First-principles data

Ir4Pd2In5Ga in I4/mmm, No. 139 / AM05 (remark: doubtful: it includes the strain energy of another functional's geometry) / mixing enthalpy with respect to P4/mmm Ir2PdGa3 and P4/mmm Ir2PdIn3 7.284 meV per atom